Computed values

| compound | symmetry | case | theory | remark | result |
|---|---|---|---|---|---|
| rhombohedral nickel carbide | - | structure optimized with r2SCAN | LAK + Boltzmann transport with a constant mean free path | the same calculation in r2SCAN missed its lab check | ordinary R_H (B ∥ a, B → 0, 295 K) -1.06 ×10⁻¹⁰ m³/C; low-field ordinary Hall coeff. (295 K, B ∥ c, n-type negative) 1.25 ×10⁻¹⁰ m³/C; ordinary R_H at 295 K (low-field limit, directional average, negative if electron-like) -0.293 ×10⁻¹⁰ m³/C |
| LaOs₂B₂ | Fddd | structure optimized with r2SCAN, axes chosen so that c > b > a | r2SCAN + SOC + Boltzmann transport with a constant mean free path | the same calculation in r2SCAN missed its lab check; the mean Hall coefficient's sign depends on the scattering that is assumed; so anisotropic that a polycrystal's value can lie far from the mean | ordinary R_H (B ∥ a, B → 0, 295 K) -1.15 ×10⁻¹⁰ m³/C; ordinary R_H (B ∥ b, B → 0, 295 K) 1.43 ×10⁻¹⁰ m³/C; low-field ordinary Hall coeff. (295 K, B ∥ c, n-type negative) 3.65 ×10⁻¹⁰ m³/C; ordinary R_H at 295 K (low-field limit, directional average, negative if electron-like) 1.31 ×10⁻¹⁰ m³/C |
| Sc₄Ir₇Si₆ | Im3̄m | structure optimized with r2SCAN | HSE06 + Boltzmann transport with a constant relaxation time | the same calculation in r2SCAN missed its lab check on Hall coefficients for a constant mean free path; the mean Hall coefficient's sign depends on the scattering that is assumed | ordinary Hall coefficient for ω_cτ ≪ 1 at 295 K (R_H < 0 for electrons) -2.14 ×10⁻¹⁰ m³/C |
| diniobium carbide (Nb₂C) | Pnma | r2SCAN-optimized geometry with lattice parameters b < c < a | LAK + Boltzmann transport with a constant relaxation time | the same calculation in r2SCAN missed its lab check on Hall coefficients for a constant mean free path | ordinary R_H (B ∥ a, B → 0, 295 K) -11.0 ×10⁻¹⁰ m³/C; ordinary R_H (B ∥ b, B → 0, 295 K) -46.5 ×10⁻¹⁰ m³/C; low-field ordinary Hall coeff. (295 K, B ∥ c, n-type negative) -18.5 ×10⁻¹⁰ m³/C; ordinary R_H at 295 K (low-field limit, directional average, negative if electron-like) -25.4 ×10⁻¹⁰ m³/C |
| inverse perovskite Ca₃TlN | - | structure optimized with r2SCAN | LAK + Boltzmann transport with a constant mean free path | the same calculation in r2SCAN missed its lab check; the mean Hall coefficient's sign depends on the scattering that is assumed | ordinary Hall coefficient for ω_cτ ≪ 1 at 295 K (R_H < 0 for electrons) -0.297 ×10⁻¹⁰ m³/C |
| anti-CdI2-type dititanium oxide | P3̄m1 | structure optimized with r2SCAN | r2SCAN + Boltzmann transport with a constant mean free path | this method missed its lab check; a component's sign depends on the scattering that is assumed | ordinary R_H (B ∥ a, B → 0, 295 K) -3.88 ×10⁻¹⁰ m³/C; low-field ordinary Hall coeff. (295 K, B ∥ c, n-type negative) 0.183 ×10⁻¹⁰ m³/C; ordinary R_H at 295 K (low-field limit, directional average, negative if electron-like) -2.52 ×10⁻¹⁰ m³/C |
| YPd₂Ge | Pnma | structure relaxed with r2SCAN, axes chosen so that a > b > c | HSE06 + Boltzmann transport with a constant relaxation time | the same calculation in r2SCAN missed its lab check on Hall coefficients for a constant mean free path; so anisotropic that a polycrystal's value can lie far from the mean | ordinary R_H (B ∥ a, B → 0, 295 K) -14.3 ×10⁻¹⁰ m³/C; ordinary R_H (B ∥ b, B → 0, 295 K) 2.68 ×10⁻¹⁰ m³/C; low-field ordinary Hall coeff. (295 K, B ∥ c, n-type negative) -9.80 ×10⁻¹⁰ m³/C; ordinary R_H at 295 K (low-field limit, directional average, negative if electron-like) -7.13 ×10⁻¹⁰ m³/C |
| antiperovskite Ti3InC | Pm-3m | r2SCAN structure | r2SCAN + Boltzmann transport with a constant relaxation time | this method missed its lab check on Hall coefficients for a constant mean free path | ordinary Hall coefficient for ω_cτ ≪ 1 at 295 K (R_H < 0 for electrons) 1.97 ×10⁻¹⁰ m³/C |
| NbPtSi | Pnma | r2SCAN structure, axes b < a < c | LAK + Boltzmann transport with a constant mean free path | the same calculation in r2SCAN missed its lab check | ordinary R_H (B ∥ a, B → 0, 295 K) -2.71 ×10⁻¹⁰ m³/C; ordinary R_H (B ∥ b, B → 0, 295 K) -6.82 ×10⁻¹⁰ m³/C; low-field ordinary Hall coeff. (295 K, B ∥ c, n-type negative) -0.157 ×10⁻¹⁰ m³/C; ordinary R_H at 295 K (low-field limit, directional average, negative if electron-like) -3.23 ×10⁻¹⁰ m³/C |
| TaPtTe5 | Cmcm | r2SCAN structure, axes a < b < c | r2SCAN + SOC + Boltzmann transport with a constant mean free path | the same calculation in r2SCAN missed its lab check; without dispersion, so weakly bound layers or chains may lie too far apart; so anisotropic that a polycrystal's value can lie far from the mean | ordinary R_H (B ∥ a, B → 0, 295 K) 15.3 ×10⁻¹⁰ m³/C; ordinary R_H (B ∥ b, B → 0, 295 K) 12.1 ×10⁻¹⁰ m³/C; low-field ordinary Hall coeff. (295 K, B ∥ c, n-type negative) 2.39 ×10⁻¹⁰ m³/C; ordinary R_H at 295 K (low-field limit, directional average, negative if electron-like) 9.91 ×10⁻¹⁰ m³/C |
| La2CuGe6 | Amm2 | r2SCAN structure, axes b < a < c | r2SCAN + SOC + Boltzmann transport with a constant mean free path | the same calculation in r2SCAN missed its lab check; so anisotropic that a polycrystal's value can lie far from the mean | ordinary R_H (B ∥ a, B → 0, 295 K) 7.82 ×10⁻¹⁰ m³/C; ordinary R_H (B ∥ b, B → 0, 295 K) 14.5 ×10⁻¹⁰ m³/C; low-field ordinary Hall coeff. (295 K, B ∥ c, n-type negative) 8.33 ×10⁻¹⁰ m³/C; ordinary R_H at 295 K (low-field limit, directional average, negative if electron-like) 10.2 ×10⁻¹⁰ m³/C |
| MgPd₅P | P4/mmm | structure optimized with r2SCAN | r2SCAN + SOC + Boltzmann transport with a constant relaxation time | the same calculation in r2SCAN missed its lab check on Hall coefficients for a constant mean free path; the mean Hall coefficient's sign depends on the scattering that is assumed | ordinary R_H (B ∥ a, B → 0, 295 K) 1.03 ×10⁻¹⁰ m³/C; low-field ordinary Hall coeff. (295 K, B ∥ c, n-type negative) -3.46 ×10⁻¹⁰ m³/C; ordinary R_H at 295 K (low-field limit, directional average, negative if electron-like) -0.467 ×10⁻¹⁰ m³/C |
| Lu₂MgGe₂ | P4/mbm | structure optimized with r2SCAN | r2SCAN + SOC + Boltzmann transport with a constant mean free path | the same calculation in r2SCAN missed its lab check | ordinary R_H (B ∥ a, B → 0, 295 K) -2.64 ×10⁻¹⁰ m³/C; low-field ordinary Hall coeff. (295 K, B ∥ c, n-type negative) 16.8 ×10⁻¹⁰ m³/C; ordinary R_H at 295 K (low-field limit, directional average, negative if electron-like) 3.85 ×10⁻¹⁰ m³/C |
| ZrMoSi | Pnma | structure optimized with r2SCAN, axes chosen so that c > a > b | r2SCAN + Boltzmann transport with a constant relaxation time | this method missed its lab check on Hall coefficients for a constant mean free path; a component's sign depends on the scattering that is assumed | ordinary R_H (B ∥ a, B → 0, 295 K) -0.711 ×10⁻¹⁰ m³/C; ordinary R_H (B ∥ b, B → 0, 295 K) -6.43 ×10⁻¹⁰ m³/C; low-field ordinary Hall coeff. (295 K, B ∥ c, n-type negative) 0.635 ×10⁻¹⁰ m³/C; ordinary R_H at 295 K (low-field limit, directional average, negative if electron-like) -2.17 ×10⁻¹⁰ m³/C |
| Zr₂NiAs₂ | P6₃/mmc | structure optimized with r2SCAN | HSE06 + Boltzmann transport with a constant relaxation time | the same calculation in r2SCAN missed its lab check on Hall coefficients for a constant mean free path | ordinary R_H (B ∥ a, B → 0, 295 K) -38.4 ×10⁻¹⁰ m³/C; low-field ordinary Hall coeff. (295 K, B ∥ c, n-type negative) -28.5 ×10⁻¹⁰ m³/C; ordinary R_H at 295 K (low-field limit, directional average, negative if electron-like) -35.1 ×10⁻¹⁰ m³/C |
| NiRhAs | P4/nmm | structure optimized with r2SCAN | LAK + Boltzmann transport with a constant mean free path | the same calculation in r2SCAN missed its lab check | ordinary R_H (B ∥ a, B → 0, 295 K) -4.41 ×10⁻¹⁰ m³/C; low-field ordinary Hall coeff. (295 K, B ∥ c, n-type negative) 0.843 ×10⁻¹⁰ m³/C; ordinary R_H at 295 K (low-field limit, directional average, negative if electron-like) -2.66 ×10⁻¹⁰ m³/C |
| YRh₅ | P6/mmm | structure optimized with r2SCAN | PBEsol + Boltzmann transport with a constant mean free path | the same calculation in r2SCAN missed its lab check | ordinary R_H (B ∥ a, B → 0, 295 K) 0.874 ×10⁻¹⁰ m³/C; low-field ordinary Hall coeff. (295 K, B ∥ c, n-type negative) 0.425 ×10⁻¹⁰ m³/C; ordinary R_H at 295 K (low-field limit, directional average, negative if electron-like) 0.724 ×10⁻¹⁰ m³/C |
| Mg3Hg | P63/mmc | r2SCAN structure | LAK + Boltzmann transport with a constant relaxation time | the same calculation in r2SCAN missed its lab check on Hall coefficients for a constant mean free path; a component's sign depends on the scattering that is assumed | ordinary R_H (B ∥ a, B → 0, 295 K) -4.63 ×10⁻¹⁰ m³/C; low-field ordinary Hall coeff. (295 K, B ∥ c, n-type negative) 2.02 ×10⁻¹⁰ m³/C; ordinary R_H at 295 K (low-field limit, directional average, negative if electron-like) -2.41 ×10⁻¹⁰ m³/C |
| molybdenum diphosphide (MoP₂) | Cmc2₁ | r2SCAN-relaxed structure, a < c < b | HSE06 + Boltzmann transport with a constant relaxation time | the same calculation in r2SCAN missed its lab check on Hall coefficients for a constant mean free path; a component's sign depends on the scattering that is assumed; so anisotropic that a polycrystal's value can lie far from the mean | ordinary R_H (B ∥ a, B → 0, 295 K) -58.9 ×10⁻¹⁰ m³/C; ordinary R_H (B ∥ b, B → 0, 295 K) -23.9 ×10⁻¹⁰ m³/C; low-field ordinary Hall coeff. (295 K, B ∥ c, n-type negative) -64.3 ×10⁻¹⁰ m³/C; ordinary R_H at 295 K (low-field limit, directional average, negative if electron-like) -49.0 ×10⁻¹⁰ m³/C |
| Y₂CdGe₂ | P4/mbm | structure optimized with r2SCAN | LAK + Boltzmann transport with a constant relaxation time | the same calculation in r2SCAN missed its lab check on Hall coefficients for a constant mean free path; a component's sign depends on the scattering that is assumed | ordinary R_H (B ∥ a, B → 0, 295 K) 0.895 ×10⁻¹⁰ m³/C; low-field ordinary Hall coeff. (295 K, B ∥ c, n-type negative) 25.6 ×10⁻¹⁰ m³/C; ordinary R_H at 295 K (low-field limit, directional average, negative if electron-like) 9.14 ×10⁻¹⁰ m³/C |
| B2 nickel beryllide | - | structure optimized with r2SCAN | HSE06 + Boltzmann transport with a constant mean free path | the same calculation in r2SCAN missed its lab check; the lattice has imaginary phonons at 295 K in one or more functionals; the mean Hall coefficient's sign depends on the scattering that is assumed | ordinary Hall coefficient for ω_cτ ≪ 1 at 295 K (R_H < 0 for electrons) -1.05 ×10⁻¹⁰ m³/C |
| YNiGe | Pnma | r2SCAN structure, axes b < a < c | PBEsol + Boltzmann transport with a constant mean free path | the same calculation in r2SCAN missed its lab check | ordinary R_H (B ∥ a, B → 0, 295 K) 4.24 ×10⁻¹⁰ m³/C; ordinary R_H (B ∥ b, B → 0, 295 K) 0.030 ×10⁻¹⁰ m³/C; low-field ordinary Hall coeff. (295 K, B ∥ c, n-type negative) 2.62 ×10⁻¹⁰ m³/C; ordinary R_H at 295 K (low-field limit, directional average, negative if electron-like) 2.30 ×10⁻¹⁰ m³/C |
| Lu₅Ge₃ | P6₃/mcm | structure optimized with r2SCAN | PBEsol + Boltzmann transport with a constant mean free path | the same calculation in r2SCAN missed its lab check | ordinary R_H (B ∥ a, B → 0, 295 K) -5.17 ×10⁻¹⁰ m³/C; low-field ordinary Hall coeff. (295 K, B ∥ c, n-type negative) -27.3 ×10⁻¹⁰ m³/C; ordinary R_H at 295 K (low-field limit, directional average, negative if electron-like) -12.5 ×10⁻¹⁰ m³/C |
| L12 YPt₃ | Pm3̄m | structure optimized with r2SCAN | PBEsol + Boltzmann transport with a constant relaxation time | the same calculation in r2SCAN missed its lab check on Hall coefficients for a constant mean free path | ordinary Hall coefficient for ω_cτ ≪ 1 at 295 K (R_H < 0 for electrons) 2.43 ×10⁻¹⁰ m³/C |
| Ca₅Pd₆Ge₆ | Im3̄m | structure optimized with r2SCAN | r2SCAN + SOC + Boltzmann transport with a constant mean free path | the same calculation in r2SCAN missed its lab check; the mean Hall coefficient's sign depends on the scattering that is assumed | ordinary Hall coefficient for ω_cτ ≪ 1 at 295 K (R_H < 0 for electrons) 3.70 ×10⁻¹⁰ m³/C |
| B2 CaTl | - | structure optimized with r2SCAN | r2SCAN + Boltzmann transport with a constant mean free path | this method missed its lab check | ordinary Hall coefficient for ω_cτ ≪ 1 at 295 K (R_H < 0 for electrons) 0.476 ×10⁻¹⁰ m³/C |
| fcc thallium | - | structure optimized with r2SCAN | LAK + Boltzmann transport with a constant relaxation time | the same calculation in r2SCAN missed its lab check on Hall coefficients for a constant mean free path; the lattice has imaginary phonons at 295 K in one or more functionals | ordinary Hall coefficient for ω_cτ ≪ 1 at 295 K (R_H < 0 for electrons) 0.036 ×10⁻¹⁰ m³/C |
| InMo₆S₈ Chevrel phase | - | structure optimized with r2SCAN | r2SCAN + Boltzmann transport with a constant mean free path | this method missed its lab check; the mean Hall coefficient's sign depends on the scattering that is assumed | ordinary R_H (B ∥ a, B → 0, 295 K) 1.45 ×10⁻¹⁰ m³/C; low-field ordinary Hall coeff. (295 K, B ∥ c, n-type negative) 11.1 ×10⁻¹⁰ m³/C; ordinary R_H at 295 K (low-field limit, directional average, negative if electron-like) 4.66 ×10⁻¹⁰ m³/C |
| PdAsSe | P2₁3 | structure optimized with r2SCAN | r2SCAN + SOC + Boltzmann transport with a constant mean free path | the same calculation in r2SCAN missed its lab check; the mean Hall coefficient's sign depends on the scattering that is assumed | ordinary Hall coefficient for ω_cτ ≪ 1 at 295 K (R_H < 0 for electrons) 2.19 ×10⁻¹⁰ m³/C |
| Hf3Ge2 | P4/mbm | r2SCAN structure | HSE06 + Boltzmann transport with a constant relaxation time | the same calculation in r2SCAN missed its lab check on Hall coefficients for a constant mean free path; a component's sign depends on the scattering that is assumed | ordinary R_H (B ∥ a, B → 0, 295 K) -0.091 ×10⁻¹⁰ m³/C; low-field ordinary Hall coeff. (295 K, B ∥ c, n-type negative) 4.74 ×10⁻¹⁰ m³/C; ordinary R_H at 295 K (low-field limit, directional average, negative if electron-like) 1.52 ×10⁻¹⁰ m³/C |
| Hf3Ni7 | P-1 | r2SCAN structure, axes a < b < c | r2SCAN + SOC + Boltzmann transport with a constant relaxation time | the same calculation in r2SCAN missed its lab check on Hall coefficients for a constant mean free path | ordinary R_H at 295 K (low-field limit, directional average, negative if electron-like) 4.45 ×10⁻¹⁰ m³/C |
| lutetium tritelluride (LuTe₃) | Cmcm | r2SCAN-relaxed structure, a < c < b | r2SCAN + Boltzmann transport with a constant relaxation time | this method missed its lab check on Hall coefficients for a constant mean free path; without dispersion, so weakly bound layers or chains may lie too far apart; so anisotropic that a polycrystal's value can lie far from the mean; numerically unsure, as it hardly conducts in one direction | ordinary R_H (B ∥ a, B → 0, 295 K) -2.60 ×10⁻¹⁰ m³/C; ordinary R_H (B ∥ b, B → 0, 295 K) 0.628 ×10⁻¹⁰ m³/C; low-field ordinary Hall coeff. (295 K, B ∥ c, n-type negative) -7.76 ×10⁻¹⁰ m³/C; ordinary R_H at 295 K (low-field limit, directional average, negative if electron-like) -3.24 ×10⁻¹⁰ m³/C |